ScNbMnFe [F-43m, #216] | PBEsol+SOC | density of states within about 0.2 eV of the Fermi energy 0.928 states/eV per atom | maximum local spin moment 0.365 μB | largest orbital moment magnitude on any atom 0.015 μB
TiTaWCo [F-43m, #216] | TM | density of states within about 0.2 eV of the Fermi energy 0.462 states/eV per atom | avg. Fermi velocity vF 3.001 10⁵ m/s
TaNiGa [Cmcm, #63], -2% (010) biaxial strain | GGA-PBEsol | density of states within about 0.2 eV of the Fermi energy 0.461 states/eV per atom | strain-induced change in total energy 7.088 meV atom⁻¹ | average in-plane normal stress (+ tensile, − compressive) -4.000 GPa
Pd2Ge [P-62m, #189], lattice fixed to that of Ni2Ge | GGA-PBEsol | density of states within about 0.2 eV of the Fermi energy 0.187 states/eV per atom